the polar dissociation of an isolated GaFBr molecule to GaF⁺ and Br⁻ by electron impact was studied in PBE0-D3(BJ)//ωB97X-D3(BJ) (remark: not checked against measurements), where its thermochemical threshold E<sub>th</sub>(0 K) equals 8.68 eV.
Within ωB97M-V//ωB97X-D3(BJ), the process SeO(g) + e⁻ → Se(g) + O⁺(g) + 2e⁻ (remark: not checked against measurements) is found to have a thermochemical threshold E<sub>th</sub>(0 K) of 18.06 eV.
the gas-phase dissociative electron attachment e⁻ + BH2(OSiMe3) → BH2 + OSiMe3⁻ was studied in ωB97M-V//ωB97X-D3(BJ) (remark: not checked against measurements), where its thermochemical threshold E<sub>th</sub>(0 K) equals 3.68 eV.
Within r2SCAN-D4//ωB97X-D3(BJ), the gas-phase EI fragmentation pathway NbCl<sub>5</sub>(AsH<sub>3</sub>) + e⁻ → NbCl<sub>4</sub>(AsH<sub>3</sub>) + Cl⁺ + 2e⁻ (remark: not checked against measurements) is found to have a thermochemical threshold E<sub>th</sub>(0 K) of 16.15 eV.
dissociative electron attachment to gas-phase Cl<sub>2</sub>O yielding ClO⁻ + Cl was studied in B2GP-PLYP-D3(BJ)//ωB97X-D3(BJ) (remark: not checked against measurements), where its thermochemical threshold E<sub>th</sub>(0 K) equals -0.88 eV.
Within ωB97M-V//ωB97X-D3(BJ), the gas-phase dissociative ionization e⁻ + LaCl3(NHMe2) → LaCl2(NHMe2) + Cl⁺ + 2 e⁻ (remark: not checked against measurements) is found to have a thermochemical threshold E<sub>th</sub>(0 K) of 18.74 eV.
e + Co(SiH<sub>3</sub>)(CO)<sub>4</sub> → CO + Co(SiH<sub>3</sub>)(CO)<sub>3</sub>+ + 2e (dissociative ionization, gas phase) was studied in PBE0-D3(BJ)//ωB97X-D3(BJ) (remark: not checked against measurements; the double hybrid and the other functionals disagree), where its thermochemical threshold E<sub>th</sub>(0 K) equals 8.95 eV.
Within r2SCAN-D4//ωB97X-D3(BJ), the gas-phase dissociative ionization e⁻ + SiFCl2 → SiCl2⁺ + F + 2 e⁻ (remark: not checked against measurements) is found to have a thermochemical threshold E<sub>th</sub>(0 K) of 14.22 eV.
Within r2SCAN-D4//ωB97X-D3(BJ), the gas-phase dissociative ionization e⁻ + P(NH2)3 → P(NH2)2 + NH2⁺ + 2 e⁻ (remark: not checked against measurements) is found to have a thermochemical threshold E<sub>th</sub>(0 K) of 14.33 eV.
the gas-phase dissociative electron attachment e⁻ + SiH2(tBu) → SiH(tBu)⁻ + H was studied in ωB97M-V//ωB97X-D3(BJ) (remark: not checked against measurements), where its thermochemical threshold E<sub>th</sub>(0 K) equals 1.96 eV.
Within ωB97M-V//ωB97X-D3(BJ), the polar dissociation of an isolated GaOF molecule to GaO⁺ and F⁻ by electron impact (remark: not checked against measurements; unsure, as CCSD(T) disagrees) is found to have a thermochemical threshold E<sub>th</sub>(0 K) of 11.04 eV.
the dissociative attachment process e + SiFBr<sub>2</sub>I → I⁻ + SiFBr<sub>2</sub> in the gas phase was studied in ωB97M-V//ωB97X-D3(BJ) (remark: not checked against measurements), where its thermochemical threshold E<sub>th</sub>(0 K) equals 0.16 eV.